Simulation summary

Q: What does r2SCAN+rVV10 give for one Na atom on a free-standing octahedral (1T) ZrS2 monolayer missing one S atom from the upper face and a nearest S atom from the lower face (remark: this method missed its lab check; the empty opening is metastable)?
A: The energy relative to the free atom (at the transition state for passing through) is -0.30 eV, the energy relative to bulk Na (at the transition state for passing through) is 0.83 eV and the energy relative to an adatom on the pristine sheet (at the transition state for passing through) is 2.32 eV.

Task: estimate the HSE06+rVV10 on r2SCAN+rVV10 geometries result for Li adatom on a free-standing 1H-WSe2 monolayer with a V_Se2 column vacancy (top and bottom Se of the same column missing) (remark: the same calculation in r2SCAN+rVV10 missed its lab check; the path crosses beside the opening).
Answer: energy relative to the free atom (at the transition state for passing through) 1.22 eV and energy relative to an adatom on the pristine sheet (at the transition state for passing through) 2.40 eV

Q: What does RPBE on r2SCAN+rVV10 geometries give for one W atom on free-standing monolayer 1T-HfSe2 with two Se vacancies, one in each face and as close as they can be (remark: the same calculation in r2SCAN+rVV10 missed its lab check; may not be converged; includes a lasting relaxation of the sheet; the empty opening is metastable)?
A: The energy relative to the free atom (at the transition state for passing through) is -3.45 eV and the energy relative to an adatom on the pristine sheet (at the transition state for passing through) is 0.39 eV.

Q: What does HSE06+rVV10 on r2SCAN+rVV10 geometries give for one manganese adatom on unsupported graphene with a 555–777 reconstructed divacancy (remark: the same calculation in r2SCAN+rVV10 missed its lab check; a lower path may be missing)?
A: The energy relative to the free atom (at the transition state for passing through) is 2.47 eV and the energy relative to an adatom on the pristine sheet (at the transition state for passing through) is 2.50 eV.

Task: estimate the RPBE on r2SCAN+rVV10 geometries result for one Al atom on free-standing monolayer GaS with one S vacancy in the upper face (remark: the same calculation in r2SCAN+rVV10 missed its lab check).
Answer: energy relative to the free atom (at the transition state for passing through) 0.13 eV and energy relative to an adatom on the pristine sheet (at the transition state for passing through) 0.72 eV

Task: estimate the RPBE on rev-vdW-DF2 geometries result for one Sb atom on free-standing monolayer 1H-TaS2 with O in place of one S of the upper face (remark: the same calculation in r2SCAN+rVV10 missed its lab check).
Answer: energy relative to the free atom (at the transition state for passing through) 2.87 eV and energy relative to an adatom on the pristine sheet (at the transition state for passing through) 4.44 eV

Q: What does HSE06-D3(BJ) on r2SCAN+rVV10 geometries give for a single S atom interacting with a free-standing graphene sheet with one C vacancy (remark: r2SCAN+rVV10 missed the one such barrier measured; partly strain, at r2SCAN+rVV10's lattice constant)?
A: The energy relative to the free atom (at the transition state for passing through) is -5.06 eV.

Q: What does HSE06+rVV10 on r2SCAN+rVV10 geometries give for one Ni atom on free-standing monolayer 1H-MoS2 with two neighbouring S vacancies in the upper face (remark: the same calculation in r2SCAN+rVV10 missed its lab check; the top is a crossing of two electronic states)?
A: The energy relative to the free atom (at the transition state for passing through) is -0.33 eV and the energy relative to an adatom on the pristine sheet (at the transition state for passing through) is 1.98 eV.

Q: What does HSE06+rVV10 on r2SCAN+rVV10 geometries give for single rhodium adatom on suspended monolayer GaS without defects (remark: the same calculation in r2SCAN+rVV10 missed its lab check; may not be converged)?
A: The energy relative to the free atom (at the transition state for passing through) is -1.82 eV.

Q: What does r2SCAN+rVV10 give for one Pb atom on a free-standing octahedral (1T) ZrS2 monolayer missing one S atom from the upper face and a nearest S atom from the lower face (remark: this method missed its lab check; may not be converged; the empty opening is metastable)?
A: The energy relative to the free atom (at the transition state for passing through) is -1.67 eV, the energy relative to bulk Pb (at the transition state for passing through) is 1.43 eV and the energy relative to an adatom on the pristine sheet (at the transition state for passing through) is 0.66 eV.

Q: What does RPBE on r2SCAN+rVV10 geometries give for Re adatom on porous free-standing graphene lacking one six-atom ring, the 6 dangling-bond edge atoms each capped by one H (remark: the same calculation in r2SCAN+rVV10 missed its lab check; a second code binds it more weakly)?
A: The energy relative to the free atom (at the transition state for passing through) is 0.57 eV.

Q: What does rev-vdW-DF2 on r2SCAN+rVV10 geometries give for one Cr atom on a free-standing octahedral (1T) TiS2 monolayer missing one S atom from the upper face and a nearest S atom from the lower face (remark: the same calculation in r2SCAN+rVV10 missed its lab check; includes a lasting relaxation of the sheet; the empty opening is metastable)?
A: The energy relative to the free atom (at the transition state for passing through) is -1.98 eV and the energy relative to an adatom on the pristine sheet (at the transition state for passing through) is 1.49 eV.